Computed values

At the BLYP level, Li2MnSnSe4 in I-4 (ε_biax = +3% in the (001) plane, all other strains zero) shows a largest local magnetic moment (spin contribution) of 4.225 μB.
According to EV93, In2Ga2S3Se in Cm has an effective mass of electrons of 0.23 m_e.
According to BLYP, BaPdSi2Ge in Fmm2 has a mean atomic volume of 22.7 A^3/atom.
At the r2SCAN meta-GGA level, WMoCrC3 in P-6 shows an a of 4.930 Å, a c-axis length of 2.767 Å, a crystallographic density Dx of 10.49 g/cc and a mean nearest-neighbour distance of 2.126 Å.
At the r²SCAN+D3(BJ)-ATM level, NaAuF6 in R-3 shows a lowest optical-branch frequency at the BZ center (negative for an imaginary mode) of -46.94 cm⁻¹, a mean clamped-ion dielectric constant of 2.746, a direction-averaged n(0) of 1.657 and a signed birefringence (nε − nω) of 0.089.
In the lab, unstrained MgSe (zinc blende, F-43m) shows a band gap of 4.05 eV (300 K). At the HSE06 hybrid DFT level, MgSe in R3m (under uniaxial strain of +1.6% in the [1-100] direction, other dimensions fixed) shows a calculated smallest direct gap of 3.547 eV.
At the HSE06+BSE level, RbNa2CuO2 in I4mm (in the unit cell of KNa2CuO2) shows an electron–hole binding energy of the lowest direct excitonic state of 1.510 eV.
At the PET-MAD-S 1.6 (machine-learned potential) level, Ta3W5 in Im-3m shows a formation energy per atom of -0.08 eV atom⁻¹.